Simulation summary

monoclinic CuGaTiTe₃ in P2₁/m by r²SCAN+rVV10 -> E_f -0.43 eV/atom